Simulation summary

Q: What does r2SCAN+rVV10 give for Cu2HgSnSe4 [I-4]?
A: The modulus of rigidity is 21 GPa and the elastic modulus is 57 GPa.

Task: estimate the r2SCAN+rVV10 result for CuIn$_2$PSe$_2$ [I$\bar{4}$m2, No. 119].
Answer: modulus of rigidity 26 GPa and elastic modulus 69 GPa

Q: What does r2SCAN give for NaTlBaO$_3$ [Cc, No. 9]?
A: The modulus of rigidity is 30 GPa and the elastic modulus is 80 GPa.

Task: estimate the r2SCAN+rVV10 result for Ta$_2$Pt$_3$Se$_8$ [Pbam, No. 55].
Answer: modulus of rigidity 22 GPa and elastic modulus 56 GPa